Calculated properties

With r²SCAN, we obtain for an In atom (with a share of the trapped electrons; neighbours O at 2.13, 2.21, 2.24, 2.27 and 2.47 Å; nearest metal In at 2.84 Å; 5.51 Å from the defect) at an O vacancy holding one H (charge -1; as H on metal; the missing O was bonded to 1 In, 1 Ga and 2 Zn; nearest metals Zn at 1.6 Å, Zn at 1.9 Å, Ga at 2.2 Å, In at 2.6 Å and Ga at 3.0 Å) in a-InGaZnO4 (cooling rate 3 K/ps) (remark: a learned potential made the glass; metals trap two of the electrons, and in HSE06 such forms are almost never as stable as charge +1) a defect-induced increase in the s-electron population of the atom's sphere of 0.06.